First-principles data

[DFT-LDA] Ga₂SeS in No. 186, freestanding sheet, layer count 1: calculated direct band gap = 2.256 eV
[GGA-PBE] YSc3Cu4 in Im-3m: ΔE_f = -0.3 eV/atom
[GGA-PBEsol] Co4NiCu in Cm (remark: doubtful: it includes the strain energy of another functional's geometry): ΔE_f = 0.1 eV/atom
[GGA-PBE] Au₃Ag₅ in No. 187, neutral Ag vacancy (VAg) (site 2 of 3), 24-atom supercell: average outward movement of the atoms coordinating the defect site = -0.035 Å, maximum change in position of a host atom = 0.042 Å
[DFT-LDA] Rb2SnF6 in P-3m1, (10-10) surface, 16.1 Å film (remark: doubtful: it includes the strain energy of another functional's geometry): surface energy σ = 0.3 J/m²
[DFT-LDA] KCd₄P₃ in No. 166, Cd-site Ag (AgCd) (3-fold site), 6.25% Ag doping, -3% biaxial strain in the (0001) plane (remark: doubtful): net spin magnetic moment per cell = 0.002 μ_B, max. atomic spin moment m_s = 0.000 μ_B
[r2SCAN+D3(BJ)] TaWS₃Te in No. 156, Ta-site Sb (SbTa), 1 in every 4 substituted: cell parameter a = 3.390 Å, c = 12.63 Å, mean dopant–neighbour distance over the 6 closest atoms = 2.628 Å, volume change per atom = 3.236 %
[r²SCAN] rock-salt PbSe, Se-site S (SSe), 1 in every 16 substituted: ΔE_sub = 0.0 eV